{"compound": "Cu3AuZn2", "space_group": "C2/c", "method": "r2SCAN", "shortest Cu–Cu distance [Å]": 2.38, "shortest Cu–Au distance [Å]": 2.53, "shortest Zn–Zn distance [Å]": 2.55}
{"compound": "Tl2Ba2CaCu2O8", "space_group": "I4/mmm", "method": "r2SCAN", "shortest Cu–O distance [Å]": 1.95, "shortest Tl–O distance [Å]": 2.09, "shortest Ca–O distance [Å]": 2.49, "shortest Ba–O distance [Å]": 2.74}
{"compound": "Rh3IrPt4", "space_group": "C2/m", "method": "r2SCAN", "shortest Rh–Pt distance [Å]": 2.72, "shortest Ir–Pt distance [Å]": 2.73}
{"compound": "Sc6PTe3Se2", "space_group": "C2/m", "method": "r2SCAN", "shortest Sc–P distance [Å]": 2.54, "shortest Sc–Se distance [Å]": 2.76, "shortest Sc–Te distance [Å]": 2.93}
{"compound": "C20H12Cd3N14S6", "space_group": "P-1", "method": "r2SCAN+rVV10", "shortest C–H distance [Å]": 1.08, "shortest C–N distance [Å]": 1.17, "shortest N–N distance [Å]": 1.36, "shortest C–S distance [Å]": 1.63, "shortest Cd–N distance [Å]": 2.23}
{"compound": "SrLa2Rh", "space_group": "P63/mmc", "method": "r2SCAN", "shortest La–Rh distance [Å]": 2.87, "shortest Sr–Sr distance [Å]": 4.20}
{"compound": "K4YNp3O12", "space_group": "C2/m", "method": "r2SCAN+U", "shortest Np–O distance [Å]": 1.99, "shortest Y–O distance [Å]": 2.26, "shortest K–O distance [Å]": 3.00}
{"compound": "Ca2PtSi3", "space_group": "P6/mmm", "method": "r2SCAN", "shortest Si–Si distance [Å]": 2.35, "shortest Pt–Si distance [Å]": 2.37, "shortest Ca–Pt distance [Å]": 3.18, "shortest Ca–Si distance [Å]": 3.18}
{"compound": "C5H8Cu2N4", "space_group": "Pna21", "method": "r2SCAN+rVV10", "shortest N–H distance [Å]": 1.03, "shortest C–H distance [Å]": 1.09, "shortest C–N distance [Å]": 1.17, "shortest Cu–C distance [Å]": 1.88, "shortest Cu–N distance [Å]": 1.91}
{"compound": "PtGe2", "space_group": "P-1", "method": "r2SCAN", "shortest Ge–Ge distance [Å]": 2.46, "shortest Pt–Ge distance [Å]": 2.53}
{"compound": "Ca13Ga14", "space_group": "C2/m", "method": "r2SCAN", "shortest Ga–Ga distance [Å]": 2.56, "shortest Ca–Ga distance [Å]": 3.03}
{"compound": "Na3Co5O10", "space_group": "Cm", "method": "r2SCAN+U", "shortest Co–O distance [Å]": 1.88, "shortest Na–O distance [Å]": 2.33}
{"compound": "Fr2NaAlP2", "space_group": "Ibam", "method": "r2SCAN+rVV10", "shortest Al–P distance [Å]": 2.44, "shortest Na–P distance [Å]": 2.89, "shortest Fr–P distance [Å]": 3.54}
{"compound": "Sc4ZrIr5", "space_group": "P4/mmm", "method": "r2SCAN", "shortest Sc–Ir distance [Å]": 2.77, "shortest Zr–Ir distance [Å]": 2.83}
{"compound": "HfCl2F2", "space_group": "P2/c", "method": "r2SCAN+rVV10", "shortest Hf–F distance [Å]": 2.03, "shortest Hf–Cl distance [Å]": 2.31}
{"compound": "Mn4FeRh5", "space_group": "P4/mmm", "method": "r2SCAN", "shortest Fe–Rh distance [Å]": 2.58, "shortest Mn–Rh distance [Å]": 2.61}
{"compound": "Ti4CoNi", "space_group": "P4/mmm", "method": "r2SCAN", "shortest Ti–Co distance [Å]": 2.59, "shortest Ti–Ni distance [Å]": 2.61}
{"compound": "Ba2Ag2Ga3", "space_group": "C2/m", "method": "r2SCAN", "shortest Ga–Ga distance [Å]": 2.54, "shortest Ag–Ga distance [Å]": 2.75, "shortest Ba–Ag distance [Å]": 3.25}
{"compound": "Ca3ScHf2P6", "space_group": "C2/m", "method": "r2SCAN", "shortest Hf–P distance [Å]": 2.64, "shortest Sc–P distance [Å]": 2.68, "shortest Ca–P distance [Å]": 2.86}
{"compound": "GdZrAu2Ga2", "space_group": "P-6m2", "method": "r2SCAN", "shortest Au–Ga distance [Å]": 2.58, "shortest Zr–Ga distance [Å]": 2.94, "shortest Gd–Au distance [Å]": 3.17}
{"compound": "ScPd2Si2", "space_group": "Cmc21", "method": "r2SCAN", "shortest Pd–Si distance [Å]": 2.33, "shortest Sc–Si distance [Å]": 2.88}
{"compound": "TbCo4B4", "space_group": "P42/nmc", "method": "r2SCAN", "shortest B–B distance [Å]": 1.75, "shortest Co–B distance [Å]": 2.04, "shortest Tb–Co distance [Å]": 2.82}
{"compound": "ScNi6Cu6", "space_group": "Immm", "method": "r2SCAN", "shortest Ni–Ni distance [Å]": 2.32, "shortest Ni–Cu distance [Å]": 2.37, "shortest Cu–Cu distance [Å]": 2.40, "shortest Sc–Cu distance [Å]": 2.85}
{"compound": "BaCa2PbI8", "space_group": "P2/m", "method": "r2SCAN+rVV10", "shortest Ca–I distance [Å]": 3.12, "shortest Pb–I distance [Å]": 3.21, "shortest Ba–I distance [Å]": 3.39}